| compound | symmetry | case | functional | remark | result | experiment |
|---|---|---|---|---|---|---|
| LaB3O6 | Cc | no spin | PBE | - | formation enthalpy -2.70 eV atom⁻¹ | - |
| TeOF2 | P21, #4 | - | r2SCAN+rVV10 | - | volumetric mass density 5.16 g/cc; formation energy with respect to competing phases -6 meV per atom; cohesive energy per atom 3.65 eV atom⁻¹ | - |
| BaMgIn | Pnma | - | PBE | - | K0 25 GPa | - |
| Ga9Pb2Bi9 | R3m, #160 | - | r2SCAN | - | average volume per atom 33.0 Å³ per atom | - |
| Mn4As3 | I-4m2, #119 | - | r2SCAN | - | average volume per atom 17.8 Å³ per atom | - |
| MnFeO3 | Cc, #9 | - | a study of an altermagnet's splitting in HSE06 (with r2SCAN's k-mesh correction) | from a coarse k-mesh | HSE06-calculated average altermagnetic (AM) splitting of opposite-spin bands 0.062 eV | - |
| FeV2Se4 | C2/m, #12 | - | r2SCAN+rVV10 | - | average volume per atom 19.0 Å³ per atom | - |
| RbMg2Se2Br | Imm2 | - | r2SCANh | - | total magnetic moment per atom 0.00 μ_B/atom | - |
| EuScNbB6 | P6mm | - | r2SCAN | - | K0 190 GPa | - |
| La2Ir2Zn | P4/mbm | - | r2SCAN | - | formation enthalpy -0.56 eV atom⁻¹ | - |
| LiCaBi | F-43m, #216 | - | HSE06 | - | calculated lowest direct bandgap 1.95 eV | - |
| orthorhombic BaH2 | - | - | r2SCAN+rVV10 | - | volumetric mass density 4.25 g/cc; formation energy with respect to competing phases -239 meV per atom; cohesive energy per atom 2.96 eV atom⁻¹ | density 4.16 g/cm³ |
| Hf4As2Te3 | R3m, #160 | - | r2SCAN+rVV10 | - | volumetric mass density 9.61 g/cc; formation energy with respect to competing phases 26 meV per atom; cohesive energy per atom 5.50 eV atom⁻¹; electronic density of states at the Fermi level N(EF) 0.21 per eV per atom | - |
| Mn2CoAsN | I4/mcm, #140 | - | r2SCAN | - | calculated Eg 0.00 eV | - |
| CsTlHfF6 | P3m1 | - | PBEsol, harmonic | - | lowest Γ-point optical phonon frequency (PBEsol, negative if imaginary) 22 cm⁻¹; ω_max(Γ) (PBEsol, no NAC) 573 cm⁻¹; lowest cell-doubling zone-boundary phonon frequency from PBEsol (imaginary frequencies given as negative) 9 cm⁻¹; highest phonon frequency calculated with PBEsol 575 cm⁻¹ | - |
| PrSi2 | I41/amd, #141 | - | r2SCAN | - | formation enthalpy -0.64 eV atom⁻¹ | PrSi2 (phase not stated): formation enthalpy -184.5 kJ/mol |